Simulation summary

- 2H-aluminium nitride, germanium–calcium defect pair (GeAl–CaAl), charge -1, spin 1/2, about C1 symmetry, nucleus: N with 3 Al at 1.87 to 1.89 Å and 1 Ge at 2.01 Å, 2.01 Å from the atom with the most spin: HSE06 (remark: this charge is never the stable one) ¹⁴N isotropic hyperfine coupling constant 66.3 MHz, ¹⁴N anisotropic hyperfine constant b (A∥ = a + 2b) 5.11 MHz, e²Qq/h (¹⁴N) 1.46 MHz, asymmetry of the EFG tensor 0.31, Voronoi atomic spin population ρ 0.122 electrons, N$_{s}$↑ − N$_{s}$↓ in the atom's PAW sphere 0.022 electrons